First-principles data

crystal  symmetry  method  remark  energy of mixing from FeNi6Ga and FeNi6Al in the P4/mmm structure [meV/atom]
Fe2Ni12AlGa  I4/mmm  LDA  doubtful: it includes the strain energy of another functional's geometry  0.950